According to r²SCAN, a Ga atom (bonded to 4 O; 3.51 Å from the defect) at an O vacancy holding two H (charge +2; as one H on metal and a hydroxyl; the missing O was bonded to 1 In, 1 Ga and 2 Zn; nearest metals Ga at 1.9 Å, Zn at 2.1 Å, Zn at 2.5 Å, In at 2.6 Å and Ga at 3.5 Å) in amorphous InGaZnO4 (cooled at 3 K/ps) (remark: not checked against measurements; a learned potential made the glass; includes a lasting rearrangement of the glass; without the cell's charged background, about 0.2 eV higher per unit of positive charge; with the core hole its sign may differ) has an initial-state Ga 1s binding energy relative to the average for gallium in the defect-free film of 0.00 eV and a ΔEB(Ga 1s, initial state) with respect to the same site in the defect-free cell of 0.28 eV.